Computed values

Calculations on a Ga atom (bonded to 4 O; 2.82 Å from the defect) at interstitial H (charge +1; as a hydroxyl; nearest metals Ga at 2.3 Å, Zn at 2.4 Å, Ga at 2.8 Å, In at 3.1 Å and Zn at 3.2 Å) in amorphous In-Ga-Zn oxide (In:Ga:Zn = 4:2:3) with HSE06 on r2SCAN geometries (remark: such values missed their lab check; a learned potential made the glass) yield a quadrupole coupling C_Q of ⁷¹Ga of 18.9 MHz.

With RPBE at r2SCAN's lattice, we obtain for an arsenic–carbon defect pair (As_Si–C_i) in diamond cubic elemental silicon (charge -1, Cs symmetry, local vibrational mode: the highest of 2) a harmonic wavenumber (64-site cell, one k-point) of 965 cm-1.

Calculations on the ionization of the monoanion [TeO(OH)5]⁻ to the dianion [TeO2(OH)4]²⁻ and H⁺ in aqueous media with ωB97M-V/SMD//B3LYP-D4 with 12 explicit outer waters (remark: this method missed its lab check; the method's mean absolute error on like measurements is 1.6 log units) yield a pKa at 25 °C of 11.1 and a standard Gibbs energy of reaction at 25 °C of 63.3 kJ/mol.

With transition-state theory on rev-vdW-DF2//r2SCAN+rVV10, we obtain for bis(ethylbenzene)molybdenum adsorbed on a full inhibitor layer of butanal (bound by butanal → C4H7O* + ½ H2; 5.9 per nm²) on Mo (110), bare (1.54 nm² supercell) (remark: not checked against measurements; with estimated vibrations) a log10 of the rate constant of molecular desorption in s⁻¹ (150 °C) of 12.9.

Calculations on the gas-phase dissociative ionization e⁻ + Mo(NtBu)F2 → MoF2⁺ + NtBu + 2 e⁻ with r2SCAN-D4//ωB97X-D3(BJ) (remark: not checked against measurements) yield a thermochemical threshold energy at 0 K of 13.73 eV.

With HSE06, we obtain for O interstitial in amorphous InGaZnO4 (at a site where it rests at charge 0 as a peroxide ion, with O bonded to Ga at 2.00 Å, Zn at 2.28 Å, and O bonded to Ga at 1.93 Å, Zn at 2.14 Å, In at 2.43 Å) (remark: a learned potential made the glass; not checked against measurements, and a related check on crystals missed; a single hole may be bound too weakly; one site in one model; a lower form of another sort isn't counted) a transition level below conduction band (0/-1) of 0.15 eV and a transition level above valence band (0/-1) of 2.20 eV.

With r2SCAN, we obtain for Si dangling bond back-bonded to two Si and one O near the HfO2/Si(001) interface (0.4 Å into the Si from interface 1, the upper (001) face of Si against HfO2, total charge 0, reaction: Si• + HF → Si-F + H) (remark: one path at one site in one model; the released atom ends up bonded, not free; an end point may not be fully relaxed; more than one step, with one saddle converged; not checked against measurements) an energy of the transition state relative to the neutral dangling bond alone and HF in the gas of 0.18 eV.

With LAK + defect scattering theory, we obtain for off-center O on the Ru site in Ru2Si [No. 62] (4c Ru position, closest atom Si at 2.44 Å) (remark: not checked against measurements; another form has nearly the same energy) a residual resistivity in the dilute limit (averaged over directions) of 55.7 μΩ cm per at.%.

With rev-vdW-DF2, we obtain for AlFI2/CoAl(110) with mixed Al/Co termination (remark: an adsorbate has partly split; some starts fell apart, so it may be short-lived) a zero-point energy change on adsorption of 0.01 eV, a net Bader charge on the adsorbate of 0.09 e, a work function change on adsorption (one adsorbate per 0.91 nm²) of -0.04 eV and a highest harmonic wavenumber of the adsorbate of 811 cm-1.

Calculations on a wurtzite Al0.67Sc0.33N(0001) capacitor with short-circuited Pt(111) electrodes (8 cation planes thick, ordered alloy with zigzag chains of the rarer cation, fcc Pt strained to fit the film, abrupt single-domain model, with Al in place of all the outermost cations at its top interface) with PBEsol with a finer k-mesh on r2SCAN+rVV10 geometries (remark: not checked against measurements) yield an energy difference between the polarities (polarized up minus down) of 0.14 J/m².

With HSE06 on r2SCAN+rVV10 geometries, we obtain for antipolar orthorhombic HfO2 (Pbca) with 12.5% of the cations replaced by V and 6.25% of the anions by N (stress-free, Hf28V4O60N4 SQS supercell, one configuration) (remark: not checked against measurements) a highest filled level relative to the polar Pca21 phase's (aligned at the anions) of -0.14 eV and a lowest empty level relative to the polar Pca21 phase's (aligned at the anions) of -0.15 eV.

With r2SCAN, we obtain for P-4m2 Si3Ge doped with 1.5×10²¹ cm⁻³ As (4.17% of the Si sites) (ordered alloy, periodic array of neutral dopants, site beside 2 Si and 2 Ge, at the undoped r2SCAN lattice, site symmetry mm2, no spin-orbit coupling) (remark: not checked against measurements; another form is close in energy, and other methods may prefer it) a number of free electrons per dopant of 1.

With HSE06 on r2SCAN geometries, we obtain for an O atom (bonded to 1 In and 2 Ga; 3.38 Å from the defect) at an O vacancy (charge 0; the missing O was bonded to 1 In, 1 Ga and 2 Zn; nearest metals In at 1.5 Å, Ga at 1.8 Å, Zn at 1.8 Å, Zn at 2.8 Å and Ga at 3.7 Å) in amorphous multicomponent oxide with In, Ga and Zn cations in a mole ratio of 2:1:1 (remark: such values missed their lab check; a learned potential made the glass; the sign means little, as η is near 1) a quadrupole coupling C_Q of ¹⁷O of 5.14 MHz.

Calculations on the reaction [CHO2]* + HfCl4 → Cl* + [CHO2]HfCl3* at a full inhibitor layer of HCOOH (bound by HCOOH → CHO2* + ½ H2; 7.6 per nm²) on Ru (0001), bare (1.57 nm² supercell) with rev-vdW-DF2//r2SCAN+rVV10 (remark: not checked against measurements) yield a reaction energy (from the separated reactants to the adsorbed products) of -0.97 eV.

Calculations on a C atom (in C4H10N; bonded to 2 H, N and C; one of 2 alike) of reacted SiH2(NEt2)2 (split into C4H12NSi (on O) and C4H10N (on Si)) on dried a-SiO2 slab with a free OH coverage of 1.4 nm⁻² and strained Si exposed at the surface (coverage 0.69 × 10¹⁴ cm⁻²) with PBEsol ΔSCF on r2SCAN+rVV10 geometries (remark: its lab check passed, but had no case like this; one small patch, and a learned potential made the glass; the surface is metastable, as it has a lower form; other products may be lower) yield a core-level C 1s binding energy (from the vacuum level of the adsorbate-free surface, calibrated to one measured line) of 291.20 eV.

With HSE06 on r2SCAN geometries, we obtain for an O atom (bonded to 2 In and 1 Ga; 2.75 Å from the defect) at interstitial H (charge -1; as a hydroxyl; nearest metals In at 2.5 Å, Zn at 2.7 Å, In at 2.7 Å, In at 2.8 Å and Zn at 3.1 Å) in amorphous multicomponent oxide with In, Ga and Zn cations in a mole ratio of 3:1:1 (remark: such values missed their lab check; a learned potential made the glass; it may ionize in a larger cell; metals trap two of the electrons, and in HSE06 such forms are almost never as stable as charge +1) a quadrupole coupling C_Q of ¹⁷O of 3.24 MHz.

Calculations on the Sr–Nb pair (neutral atoms, isolated) (lowest electronic state located, positive if the negative end points away from Nb) with scalar-relativistic r2SCAN yield a dipole moment (2.2 Å apart) of -2.68 D, a dipole moment (2.4 Å apart) of -1.20 D and a dipole moment (2.6 Å apart) of -0.61 D.

Calculations on atomic zinc adsorbed as a layer on Ni(111) (surface cell area 0.85 nm²) with harmonic free energies on rev-vdW-DF2 (remark: not checked against measurements; rough, and ignores reactions; a lower bound, as no denser layer was counted) yield an equilibrium coverage (200 °C, under 10 Pa of Zn) of 18.9 per nm² and an equilibrium coverage (300 °C, under 10 Pa of Zn) of 18.9 per nm².

Calculations on an O atom (neighbours Zn at 2.00 Å (which has 4 O), In at 2.17 Å (6 O), In at 2.17 Å (5 O), In at 2.20 Å (5 O); 2.75 Å from the defect) at an O vacancy (charge +2; the missing O was bonded to 3 In and 1 Zn; nearest metals In at 2.3 Å, In at 2.3 Å, Zn at 2.6 Å, In at 2.6 Å and In at 3.7 Å) in amorphous multicomponent oxide with In, Ga and Zn cations in a mole ratio of 5:1:3 (1 eV broadening applied, energy calibrant: measured ZnO peak) with LAK with a full core hole on r2SCAN geometries (remark: such values missed their lab check; a learned potential made the glass) yield an onset of the O K-edge absorption (where the cross-section reaches 0.25 Mb) of 531.08 eV, a centroid of the O K-edge absorption (over 528 to 548 eV) of 538.50 eV, a peak energy of the O K-edge absorption (1st of 4 peaks) of 532.8 eV, a peak energy of the O K-edge absorption (2nd of 4 peaks) of 534.8 eV, a peak energy of the O K-edge absorption (3rd of 4 peaks) of 537.1 eV and a peak energy of the O K-edge absorption (4th of 4 peaks) of 541.0 eV.

With a collision-limit estimate on ωB97M-V//PBE0-D3(BJ), we obtain for the gas-phase reaction ZrCl3(OEt) → ZrCl3 + OEt (remark: not checked against measurements) a log10 of an upper bound on the high-pressure rate constant in s⁻¹ (200 °C) of -33.9, a log10 of an upper bound on the high-pressure rate constant in s⁻¹ (300 °C) of -24.6 and a log10 of an upper bound on the high-pressure rate constant in s⁻¹ (400 °C) of -18.1.

Calculations on tantalum in an interstitial position in wurtzite aluminium nitride (ground-state configuration along the migration path) with HSE06 (remark: not checked against measurements) yield a relaxation volume (charge +2, Fermi level at the valence band top) of 20.3 Å³ and a relaxation volume (charge +2, Fermi level at the conduction band bottom) of 34.3 Å³.

Calculations on the O atom (of those within 4 Å) whose 1s level changes most at an O vacancy (charge +2) in am-Ga2O3 with LAK with a full core hole on r2SCAN geometries (remark: such values missed their lab check; a learned potential made the glass; some sites aren't minima in HSE06; some sites include a lasting rearrangement of the glass) yield a shift of the centroid of the O K-edge absorption (relative to the same atom without the defect, mean over 16 sites) of -0.13 eV, a shift of the centroid of the O K-edge absorption (relative to the same atom without the defect, lowest of 16 sites) of -0.54 eV, a shift of the centroid of the O K-edge absorption (relative to the same atom without the defect, highest of 16 sites) of 0.56 eV and a scatter (1σ) of the shift of the centroid of the O K-edge absorption (over 16 sites) of 0.31 eV.

With PBEsol ΔSCF on r2SCAN+rVV10 geometries, we obtain for a surface Ti atom (bonded to 5 N, and to O of the adsorbate; 0.3 Å above the adsorbate-free surface's top heavy atom; one of 3 alike) beside the adsorbed product of the step RuO4 → RuO3* + O* on bare TiN(100) (coverage 0.86 per nm²) (remark: its lab check passed, but had no case like this; may be in another magnetic state; the product may have lower forms) a core-level Ti 2p3/2 binding-energy shift (relative to the substrate's own line) of 0.43 eV.

With r2SCAN, we obtain for F at the Σ5 (310)[001] symmetric tilt grain boundary of Ir (fcc) (dopant on Ir site, 1.07 dopant atoms/nm²) a shortest F-Ir distance of 2.26 Å, a Bader charge of the F solute of -0.66 e and an expansion normal to the boundary, relative to the clean one of -0.01 Å.